Calculated properties

| Compound | Symmetry | Case | Functional | Formation energy from the elements [eV/atom] | experiment |
|---|---|---|---|---|---|
| tetragonal Ir2LaSnY | P42/mnm | no spin | r2SCAN | -0.74 | - |
| monoclinic gallium telluride | C2/m | - | PBE | -0.37 | formation enthalpy -78 kJ/mol (298 K, calorimetry) |
| orthorhombic Cs3FeO4 | Cmm2 | - | r2SCAN+U | -1.39 | - |
| triclinic CaMn2O6Os | P1 | - | r2SCAN | -1.99 | - |
| rhombohedral Cl6Na2Te | R-3 | - | r2SCAN+rVV10 | -1.39 | - |
| K2MoCl4 | I4/mmm | - | r2SCAN+rVV10 | -1.80 | - |
| rhombohedral indium fluoride (InF3) | R-3c | no spin | r2SCAN+rVV10 | -2.83 | InF3 (R-3c): formation enthalpy -1189.9 kJ/mol (298 K) |
| rhombohedral CoN2Sc | R-3m | - | r2SCAN | -1.00 | - |
| cubic perovskite rubidium manganese trichloride | - | - | r2SCAN | -1.92 | RbMnCl3 (hexagonal, hexagonal BaTiO3 type, P63/mmc): formation enthalpy -224.7 kcal/mol, or -1.949 eV/atom (298 K, solution calorimetry) |
| tetragonal Cu2Si2Ta3 | I4/mmm | - | PBE | -0.34 | - |
| Ac2PtGe | Fm-3m | - | r2SCAN | -0.89 | - |
| orthorhombic As2CuFeNa2 | Ibam | - | r2SCAN | -0.42 | - |
| monoclinic Gd2Ir2K3O8 | P2 | - | r2SCAN | -1.98 | - |
| Fe4Co2NiIr | P4mm | - | r2SCAN | -0.14 | - |
| tetragonal CdCs3I5 | I4/mcm | - | r2SCAN+rVV10 | -1.45 | - |
| anticotunnite sodium sulfide | - | - | r2SCAN+rVV10 | -1.24 | Na2S (cubic, Fm-3m): formation enthalpy -372 kJ/mol (298 K) |